Relaxed structures from a DFT study of RhCl2 adsorbed on Al/Rh-terminated RhAl(110) precovered with 4.9 I per nm²

They can include metastable forms and reference structures, such as a clean host or a free molecule. Learned potentials proposed many of the starting structures, and made any amorphous part.

A slab (Al32Cl2I5Rh33), relaxed in rev-vdW-DF2 with the first 32 atoms held:
72
Lattice="10.3569 0 0 -3.4523 9.7646 0 0 0 22.5" pbc="T T F"
Rh 0.863 1.221 6
Al 3.452 1.221 6
Rh 6.042 1.221 6
Al 8.631 1.221 6
Al 0 3.662 6
Rh 2.589 3.662 6
Al 5.178 3.662 6
Rh 7.768 3.662 6
Rh -0.863 6.103 6
Al 1.726 6.103 6
Rh 4.315 6.103 6
Al 6.905 6.103 6
Al -1.726 8.544 6
Rh 0.863 8.544 6
Al 3.452 8.544 6
Rh 6.042 8.544 6
Al 0 0 8.114
Rh 2.589 0 8.114
Al 5.178 0 8.114
Rh 7.768 0 8.114
Rh -0.863 2.441 8.114
Al 1.726 2.441 8.114
Rh 4.315 2.441 8.114
Al 6.905 2.441 8.114
Al -1.726 4.882 8.114
Rh 0.863 4.882 8.114
Al 3.452 4.882 8.114
Rh 6.042 4.882 8.114
Rh -2.589 7.324 8.114
Al 0 7.324 8.114
Rh 2.589 7.324 8.114
Al 5.179 7.324 8.114
Rh 0.842 1.223 10.196
Al 3.454 1.213 10.246
Rh 6.038 1.214 10.213
Al 8.61 1.217 10.241
Rh 2.575 3.673 10.192
Al 5.176 3.665 10.226
Rh 7.777 3.654 10.2
Rh -0.848 6.105 10.201
Rh 4.32 6.093 10.203
Al 6.927 6.111 10.221
Al -1.722 8.542 10.222
Rh 0.867 8.548 10.21
Al 3.445 8.54 10.234
Rh 6.045 8.541 10.191
Al 0.003 3.658 10.254
Al 1.739 6.112 10.252
Rh 4.278 2.487 12.205
Rh 6.071 4.931 12.229
Rh -2.537 7.333 12.244
Rh -0.863 9.705 12.249
Rh 4.269 9.731 12.241
Rh 9.478 2.393 12.298
Al -1.665 4.872 12.345
Rh 0.942 4.87 12.282
Al 5.239 7.292 12.331
Rh 2.593 7.37 12.269
Al 10.308 0.011 12.356
Al 1.706 2.424 12.351
Al 6.874 2.431 12.362
Al 0.04 7.316 12.442
Al 3.483 4.895 12.565
Al 5.128 0.053 12.655
Rh 5.982 2.921 14.62
I 4.035 8.049 14.625
I -2.115 9.06 14.66
Cl 3.784 3.848 14.796
I 6.929 5.34 14.803
I 0.58 5.839 14.825
Cl 5.015 0.731 14.93
I 8.531 2.123 14.88

A slab (Al32Cl2I5Rh33), relaxed in rev-vdW-DF2 with the first 32 atoms held:
72
Lattice="10.3569 0 0 -3.4523 9.7646 0 0 0 22.5" pbc="T T F"
Rh 0.863 1.221 6
Al 3.452 1.221 6
Rh 6.042 1.221 6
Al 8.631 1.221 6
Al 0 3.662 6
Rh 2.589 3.662 6
Al 5.178 3.662 6
Rh 7.768 3.662 6
Rh -0.863 6.103 6
Al 1.726 6.103 6
Rh 4.315 6.103 6
Al 6.905 6.103 6
Al -1.726 8.544 6
Rh 0.863 8.544 6
Al 3.452 8.544 6
Rh 6.042 8.544 6
Al 0 0 8.114
Rh 2.589 0 8.114
Al 5.178 0 8.114
Rh 7.768 0 8.114
Rh -0.863 2.441 8.114
Al 1.726 2.441 8.114
Rh 4.315 2.441 8.114
Al 6.905 2.441 8.114
Al -1.726 4.882 8.114
Rh 0.863 4.882 8.114
Al 3.452 4.882 8.114
Rh 6.042 4.882 8.114
Rh -2.589 7.324 8.114
Al 0 7.324 8.114
Rh 2.589 7.324 8.114
Al 5.179 7.324 8.114
Rh 0.855 1.219 10.186
Rh 6.019 1.222 10.224
Al 8.616 1.223 10.23
Al -0.006 3.656 10.239
Rh 2.581 3.668 10.19
Al 5.174 3.663 10.244
Rh 7.775 3.653 10.206
Rh -0.863 6.099 10.195
Al 1.737 6.111 10.241
Rh 4.333 6.102 10.205
Al 6.915 6.101 10.239
Al -1.716 8.539 10.211
Rh 0.878 8.542 10.2
Rh 6.042 8.542 10.188
Al 3.457 8.558 10.246
Al 3.452 1.213 10.262
Rh 7.806 0.009 12.245
Rh 0.924 4.834 12.246
Rh -2.522 7.329 12.235
Rh -0.854 9.691 12.244
Al 6.858 2.432 12.347
Rh 9.498 2.399 12.271
Rh 4.26 2.483 12.275
Rh 6.05 4.902 12.257
Rh 2.581 7.391 12.258
Al 6.903 9.762 12.337
Al 1.711 2.402 12.374
Al -1.701 4.885 12.425
Al 3.462 4.932 12.422
Al 0.053 7.286 12.395
Al 5.246 7.318 12.413
Al 5.153 0.027 12.674
I -2.145 8.796 14.632
I 8.493 1.522 14.73
Rh 5.955 2.359 14.662
Cl 6.601 4.599 14.683
I 3.842 7.166 14.745
I 0.083 5.368 14.797
Cl 5.169 0.158 14.995
I 3.44 3.114 14.997

A slab (Al32Cl2I5Rh33), relaxed in rev-vdW-DF2 with the first 32 atoms held:
72
Lattice="10.3569 0 0 -3.4523 9.7646 0 0 0 22.5" pbc="T T F"
Rh 0.863 1.221 6
Al 3.452 1.221 6
Rh 6.042 1.221 6
Al 8.631 1.221 6
Al 0 3.662 6
Rh 2.589 3.662 6
Al 5.178 3.662 6
Rh 7.768 3.662 6
Rh -0.863 6.103 6
Al 1.726 6.103 6
Rh 4.315 6.103 6
Al 6.905 6.103 6
Al -1.726 8.544 6
Rh 0.863 8.544 6
Al 3.452 8.544 6
Rh 6.042 8.544 6
Al 0 0 8.114
Rh 2.589 0 8.114
Al 5.178 0 8.114
Rh 7.768 0 8.114
Rh -0.863 2.441 8.114
Al 1.726 2.441 8.114
Rh 4.315 2.441 8.114
Al 6.905 2.441 8.114
Al -1.726 4.882 8.114
Rh 0.863 4.882 8.114
Al 3.452 4.882 8.114
Rh 6.042 4.882 8.114
Rh -2.589 7.324 8.114
Al 0 7.324 8.114
Rh 2.589 7.324 8.114
Al 5.179 7.324 8.114
Rh 0.876 1.222 10.238
Rh 6.04 1.223 10.18
Al 8.64 1.212 10.242
Rh 2.585 3.655 10.199
Al 5.182 3.662 10.212
Rh 7.782 3.654 10.192
Rh -0.867 6.105 10.204
Al 1.724 6.099 10.232
Rh 4.324 6.102 10.179
Al 6.909 6.099 10.232
Rh 0.859 8.543 10.208
Al 3.449 8.543 10.212
Rh 6.042 8.551 10.198
Al 3.441 1.226 10.274
Al 0.008 3.64 10.267
Al -1.723 8.549 10.253
Rh 4.361 2.492 12.246
Rh 6.034 4.856 12.246
Rh 2.653 7.312 12.237
Rh 4.289 9.714 12.224
Rh 9.445 2.418 12.311
Rh 0.941 4.83 12.252
Rh -2.561 7.271 12.253
Rh -0.81 9.711 12.31
Al 5.164 0.043 12.362
Al 6.93 2.411 12.353
Al -1.705 4.869 12.409
Al 3.458 4.903 12.351
Al 0.017 7.274 12.44
Al 5.214 7.298 12.373
Al -3.451 9.76 12.376
Al 1.77 2.434 12.695
Rh 0.882 0.492 14.636
I 2.984 8.677 14.62
I 5.503 3.545 14.658
I 0.099 5.64 14.748
Cl -0.417 9.357 14.772
I 6.922 7.767 14.867
I 8.996 1.84 14.981
Cl 1.976 2.574 15.018

A slab (Al32Cl2I5Rh33), relaxed in rev-vdW-DF2 with the first 32 atoms held:
72
Lattice="10.3569 0 0 -3.4523 9.7646 0 0 0 22.5" pbc="T T F"
Rh 0.863 1.221 6
Al 3.452 1.221 6
Rh 6.042 1.221 6
Al 8.631 1.221 6
Al 0 3.662 6
Rh 2.589 3.662 6
Al 5.178 3.662 6
Rh 7.768 3.662 6
Rh -0.863 6.103 6
Al 1.726 6.103 6
Rh 4.315 6.103 6
Al 6.905 6.103 6
Al -1.726 8.544 6
Rh 0.863 8.544 6
Al 3.452 8.544 6
Rh 6.042 8.544 6
Al 0 0 8.114
Rh 2.589 0 8.114
Al 5.178 0 8.114
Rh 7.768 0 8.114
Rh -0.863 2.441 8.114
Al 1.726 2.441 8.114
Rh 4.315 2.441 8.114
Al 6.905 2.441 8.114
Al -1.726 4.882 8.114
Rh 0.863 4.882 8.114
Al 3.452 4.882 8.114
Rh 6.042 4.882 8.114
Rh -2.589 7.324 8.114
Al 0 7.324 8.114
Rh 2.589 7.324 8.114
Al 5.179 7.324 8.114
Rh 0.858 1.219 10.182
Al 3.455 1.199 10.216
Rh 6.053 1.206 10.213
Al 8.616 1.23 10.237
Al 0.014 3.666 10.22
Rh 2.595 3.666 10.194
Al 5.181 3.683 10.246
Rh 7.764 3.664 10.204
Rh -0.861 6.105 10.199
Rh 4.31 6.104 10.2
Al 6.907 6.115 10.237
Al -1.733 8.543 10.216
Rh 0.872 8.533 10.217
Rh 6.024 8.559 10.201
Al 1.733 6.089 10.252
Al 3.446 8.539 10.269
Rh -0.864 2.497 12.218
Rh 4.281 2.455 12.169
Rh -0.888 9.711 12.213
Rh 7.788 0.022 12.311
Al 1.774 2.395 12.334
Rh 0.848 4.858 12.258
Rh 6.035 4.98 12.265
Rh 2.619 7.23 12.302
Rh -2.543 7.348 12.251
Al 10.31 0.047 12.354
Al 6.886 2.477 12.402
Al -1.72 4.903 12.388
Al 0.011 7.301 12.422
Al 5.162 7.352 12.375
Al 1.725 9.736 12.453
Al 3.484 4.837 12.677
Cl 4.365 0.88 14.597
I 0.459 3.182 14.602
I -2.268 8.845 14.648
Rh 5.799 2.752 14.653
I 1.518 7.088 14.808
I 7.672 0.887 14.919
I 7.208 4.943 14.89
Cl 3.9 4.218 14.951

A slab (Al32I5Rh32), relaxed in rev-vdW-DF2 with the first 32 atoms held:
69
Lattice="10.3569 0 0 -3.4523 9.7646 0 0 0 22.5" pbc="T T F"
Rh 0.863 1.221 6
Al 3.452 1.221 6
Rh 6.042 1.221 6
Al 8.631 1.221 6
Al 0 3.662 6
Rh 2.589 3.662 6
Al 5.178 3.662 6
Rh 7.768 3.662 6
Rh -0.863 6.103 6
Al 1.726 6.103 6
Rh 4.315 6.103 6
Al 6.905 6.103 6
Al -1.726 8.544 6
Rh 0.863 8.544 6
Al 3.452 8.544 6
Rh 6.042 8.544 6
Al 0 0 8.114
Rh 2.589 0 8.114
Al 5.178 0 8.114
Rh 7.768 0 8.114
Rh -0.863 2.441 8.114
Al 1.726 2.441 8.114
Rh 4.315 2.441 8.114
Al 6.905 2.441 8.114
Al -1.726 4.882 8.114
Rh 0.863 4.882 8.114
Al 3.452 4.882 8.114
Rh 6.042 4.882 8.114
Rh -2.589 7.324 8.114
Al 0 7.324 8.114
Rh 2.589 7.324 8.114
Al 5.179 7.324 8.114
Rh 0.871 1.213 10.19
Rh 6.037 1.224 10.194
Al 8.626 1.219 10.231
Al -0.002 3.658 10.239
Rh 2.59 3.662 10.191
Al 5.179 3.664 10.23
Rh 7.771 3.664 10.203
Rh -0.864 6.098 10.207
Al 1.729 6.103 10.249
Rh 4.321 6.105 10.21
Al -1.722 8.538 10.23
Rh 0.871 8.539 10.19
Rh 6.039 8.541 10.199
Al 3.465 8.551 10.24
Al 3.454 1.213 10.265
Al 6.909 6.099 10.268
Rh -0.82 2.386 12.248
Rh 7.791 0.007 12.257
Rh 4.367 2.446 12.283
Rh 0.923 4.812 12.267
Rh 6.046 4.82 12.283
Rh -2.535 7.341 12.272
Rh 2.59 7.39 12.271
Rh -0.845 9.687 12.294
Al 5.155 0.024 12.385
Al 10.349 0.001 12.359
Al 1.77 2.397 12.372
Al 6.926 2.437 12.376
Al 3.424 4.91 12.377
Al 0.052 7.269 12.39
Al 5.244 7.282 12.436
Al 8.618 4.898 12.452
I 4.859 3.855 14.644
I 8.364 1.667 14.677
I -2.095 8.803 14.659
I 0.018 5.274 14.807
I 3.667 7.63 14.781
